Computed values

## amorphous InGaZnO4 (cooled at 3 K/ps), O atom (bonded to 3 Ga; 2.90 Å from the defect) at an O vacancy holding one H (charge +1; as H on metal; the missing O was bonded to 1 In, 1 Ga and 2 Zn; nearest metals Zn at 1.8 Å, In at 2.2 Å, Zn at 2.3 Å, Zn at 3.0 Å and Ga at 3.1 Å)
HSE06 on r2SCAN geometries results
remark: such values missed their lab check; a learned potential made the glass
C_Q(¹⁷O): 5.18 MHz